First-principles data

At the GGA-PBEsol level, ScPO4 (Cmmm) shows a mh* (harmonic average over directions) of 1.919 mₑ, a Voigt–Reuss–Hill shear modulus of 127.1 GPa, a VRH-averaged elastic modulus E of 321.2 GPa, a VRH Poisson's ratio of 0.264 and a longitudinal wave velocity of the polycrystalline aggregate of 9.866 km s⁻¹.
At the r2SCAN meta-GGA level, KLiO₄S (I-4, tetragonal) (remark: doubtful) shows a mh* (harmonic average over directions) of 6.973 mₑ.
According to GGA-PBEsol, BiInO₂S (P4mm, tetragonal) (remark: doubtful: two programs disagree under PBEsol) has a mh* (harmonic average over directions) of 1.094 mₑ.
According to rVV10, Bi₂SSn₂Te₄ (P-3m1, trigonal) (remark: doubtful: the gap is so narrow that the bands may be inverted) has a mh* (harmonic average over directions) of 0.092 mₑ.
At the r2SCAN meta-GGA level, Al₂MgSSeTe₂ (P1, triclinic) (remark: doubtful) shows a mh* (harmonic average over directions) of 0.587 mₑ.
According to GGA-PBEsol, In₂O₆SnSr (R3, rhombohedral) (remark: doubtful) has a mh* (harmonic average over directions) of 3.603 mₑ.
At the r2SCAN meta-GGA level, Na2HfI6 (R-3) shows a mh* (harmonic average over directions) of 0.656 mₑ.
According to TM, AlBi₂CrO₆ (R3, rhombohedral) has a mh* (harmonic average over directions) of 2.080 mₑ and a maximum site-projected spin moment of 2.736 Bohr magnetons.
According to optB88-vdW, Sr2CN2F2 (P-3m1) (remark: doubtful) has a mh* (harmonic average over directions) of 6.088 mₑ.
According to r2SCAN-L, HgI₆RhTl (P312, trigonal) has a mh* (harmonic average over directions) of 0.946 mₑ.
At the MGGAC level, SrHgAsH (P3m1) shows a mh* (harmonic average over directions) of 0.676 mₑ.
At the mTASK level, AsCa₄ClSe₂ (I4/mmm, tetragonal) (remark: doubtful) shows a mh* (harmonic average over directions) of 0.896 mₑ.
At the r2SCAN meta-GGA level, K₂ORb₄Te₂ (I4/mmm, tetragonal) shows a mh* (harmonic average over directions) of 0.755 mₑ, a maximum zone-centre vibrational frequency of the computational cell of 322.1 cm^-1 and an enthalpy of mixing ΔH_mix from the Fm-3m end members Rb₆OTe₂ and K₆OTe₂ of 3.482 meV per atom.
At the PBEsol+D3(BJ) level, Cd₄S₂SnTe₃ (R3m, rhombohedral) shows a mh* (harmonic average over directions) of 0.248 mₑ.
At the r2SCAN meta-GGA level, BrCd₂Cl₅Li₂ (P1, triclinic) (remark: doubtful) shows a mh* (harmonic average over directions) of 2.291 mₑ.
At the TASK level, TaNbCo2Si2 (P-4m2) (remark: doubtful) shows a mh* (harmonic average over directions) of 0.599 mₑ.